{"formula": "trigonal Ba1 Bi1 O6 Pt1", "sg": "P312", "case": "uniaxial strain ε = -1% along [11-20]", "xc": "DFT-r2SCAN", "cell volume per atom [Å3/atom]": 16.4}
{"formula": "hexagonal Ba1 Pt1 Zn1", "sg": "P-6m2", "xc": "DFT-r2SCAN", "cell volume per atom [Å3/atom]": 26.1}
{"formula": "Ti3S3Se2Te", "sg": "R3", "case": "at 1.5 GPa", "xc": "r²SCAN+D3(BJ)", "cell volume per atom [Å3/atom]": 20.6}
{"formula": "rhombohedral Al1 In7 Sb8", "sg": "R3m", "xc": "PET-MAD-S 1.6+D3(BJ) (machine-learned potential)", "cell volume per atom [Å3/atom]": 33.7}
{"formula": "tetragonal Al3 Co1 Ni1 Ru1", "sg": "P4mm", "case": "-2% biaxial strain parallel to (110)", "xc": "HSE03", "cell volume per atom [Å3/atom]": 11.8}
{"formula": "tetragonal Ag2 Ga1 In1 Se4", "sg": "I-4", "xc": "PET-MAD-S 1.6 (machine-learned potential)", "cell volume per atom [Å3/atom]": 26.4}
{"formula": "monoclinic Br3 Li1 Pb1", "sg": "P21/m", "xc": "r²SCAN+rVV10", "cell volume per atom [Å3/atom]": 30.7}
{"formula": "tetragonal Ag8 Sc1 Zr1", "sg": "P4/m", "xc": "DFT-r2SCAN", "cell volume per atom [Å3/atom]": 17.8}